DFT results

When CO [Pnma, no. 62] (at 1 GPa) is calculated with DD-r2SCANH, the computed band gap is 10.94 eV. We ran PBEsol+D3(BJ) on AuZn2Ga [P4/mmm, no. 123] and found that its energy of formation is -0.14 eV per atom.